Computed values

Calculations on GdCo(NH2)6 (R-3) with r2SCAN+rVV10 (remark: the magnetic order is undecided) yield a maximum magnetic moment on an individual atom of 6.91 Bohr magnetons, a saturation magnetic polarisation Js of 0.55 T and a lowest energy among non-FM spin configurations, referenced to FM of 0.0 meV per magnetic atom.